Computed values

| compound | symmetry | case | functional | remark | Si-29 contact hyperfine constant [MHz] | anisotropic HF interaction constant b for ²⁹Si (defined by A∥ = a + 2b) [MHz] |
|---|---|---|---|---|---|---|
| diamond cubic Si | Fd-3m | Se on Si's site, charge +1, spin 1/2, about Td symmetry, nucleus: Si with 4 Si at 2.35 to 2.36 Å, 3.71 Å from the atom with the most spin, mean of 12 alike | r²SCAN on HSE06 geometries | the isotropic part lacks core polarization | -9.16 | -0.56 |
| 4H-carborundum | - | point defect Fe_Si, 4H polytype, charge -2, spin 2, on the hexagonal site of Si, about Cs symmetry, nucleus: Si with 4 C at 1.82 to 1.91 Å, 3.07 Å from the atom with the most spin, mean of 3 alike | DFT-HSE06 | sensitive to the k-mesh; the isotropic part lacks core polarization | -6.52 | -0.51 |